Simulation summary

## InGaZnO4 (amorphous), In atom (bonded to 5 O; 3.59 Å from the defect) at interstitial H (charge -1; as H on metal; nearest metals Zn at 1.7 Å, Zn at 1.7 Å, Zn at 2.6 Å, Zn at 2.8 Å and Zn at 3.3 Å)
r2SCAN results
remark: such values missed their lab check, which had only other elements; a learned potential made the glass; usually not the lowest form at this charge; includes a lasting rearrangement of the glass
quadrupole coupling C_Q of ¹¹⁵In: 186 MHz
field-gradient asymmetry η: 0.78